Calculated properties

At the r²SCAN+rVV10 level, GeSbTe3 (R-3) shows a shear modulus μ of 15 GPa and a Young's modulus (Y) of 37 GPa.
According to r²SCAN, Pd3B2 (R-3c) has a crystal density of 9.48 g/cm^3, a decomposition energy (negative if stable) of 102 meV/atom, a cohesive energy of 5.07 eV atom⁻¹ and a density of states at the Fermi level of 0.16 per eV per atom.
According to r²SCAN, W3In2Li2TeO16 (P2) has a V/N of 11.6 A^3/atom.
At the HSE06 level, Li3TaPd3S4 (P-43m) shows a calculated smallest valence-to-conduction band separation at the same k-point of 1.68 eV.
According to PBEsol, Sc3CO2 (C2/c) has a shear modulus μ of 137 GPa and a Young's modulus (Y) of 330 GPa.
According to r²SCAN, ZnCa2LiAsTe2(01-15) surface (R3m) has an E_surf of 0.36 J/m2.
According to r²SCAN+rVV10, ZnK2O2 (Ibam) has a net magnetization of 0.00 μB per atom.
According to r²SCAN, V2BaTeO8(10-2) surface (P2_1/c) has an E_ads (H2O, metal/metalloid ion site) of -0.81 eV, an E_ads (NH3, metal/metalloid ion site) of -0.71 eV and an adsorption energy difference (H2O minus NH3) at a metal or metalloid cation site of -0.10 eV.
At the r²SCAN level, HgAuPtIrZr2(010) surface (Amm2) shows an E_surf of 1.31 J/m2.
According to r²SCAN+U+rVV10, CuSe2O7(110) surface (C2/c) has a valence band maximum below the vacuum level of 8.91 eV.
At the PBEsol level, Ta3ScC3 (I4_132) shows a net magnetization of 0.00 μB per atom.
At the r²SCAN level, V2SnO7 (P2_1) shows a crystal density of 3.39 g/cm^3, a decomposition energy (negative if stable) of 13 meV/atom and a cohesive energy of 5.53 eV atom⁻¹.
According to r²SCAN, Co6Gd2Ba2Si6I (I4/mmm) has a Wulff-shape surface energy Σγ_hkl A_hkl/ΣA_hkl of 0.44 J/m2, a largest {hkl} Wulff area fraction of 79 %, a Wulff shape flatness of 7.43, an elongation of the Wulff shape of 1, a Wulff shape sphericity Ψ of 0.52 and a formation energy of a 5 nm nanoparticle of -0.626 eV atom⁻¹.
According to r²SCAN+U, Ba2CoO4 (P21/c) has a shear modulus μ of 31 GPa and a Young's modulus (Y) of 81 GPa.
At the r²SCAN level, BaCu2Au3 (P6/mmm) shows a crystal density of 11.83 g/cm^3, a decomposition energy (negative if stable) of 75 meV/atom, a cohesive energy of 3.71 eV atom⁻¹ and a density of states at the Fermi level of 0.44 per eV per atom.
At the r²SCAN+rVV10 level, the (10-17) surface of CsNdTe2 (R-3m) shows an E_surf of 0.40 J/m2.
According to r²SCAN, In41CuNi18Na (P1) has a crystal density of 8.28 g/cm^3, a decomposition energy (negative if stable) of 40 meV/atom, a cohesive energy of 3.22 eV atom⁻¹ and a density of states at the Fermi level of 0.24 per eV per atom.
According to r²SCAN+U, KCr2O4 (P21/m) has a formation enthalpy of -2.19 eV atom⁻¹.
At the HSE06 level, TiZrZn2N4 (Pc) shows a calculated smallest valence-to-conduction band separation at the same k-point of 2.97 eV, a bandgap calculated with spin–orbit coupling (SOC) of 2.95 eV, a crystal density of 5.58 g/cm^3 and a decomposition energy (negative if stable) of 10 meV/atom.
According to r²SCAN, Ir5Si3 (P6_3/mmc) has a net magnetization of 0.00 μB per atom.
At the r²SCAN+rVV10 level, ScGeSe3 (R-3) shows a calculated Eg of 1.35 eV.
At the r²SCAN level, Sn7BeCo16Fe7P (I4mm) shows a crystal density of 8.95 g/cm^3, a decomposition energy (negative if stable) of 99 meV/atom, a cohesive energy of 4.38 eV atom⁻¹ and a density of states at the Fermi level of 0.16 per eV per atom.
At the r²SCAN+rVV10 level, Sc2GeTe4 (C2/m) shows a formation enthalpy of -1.00 eV atom⁻¹.
According to band alignment in G0W0 (on r²SCAN's bands), CaNa3Cs4SbTe3(001) surface (C2/m) has a G₀W₀ ionisation potential (IP) of 3.12 eV and a G0W0 electron affinity of the most stable surface of 0.45 eV.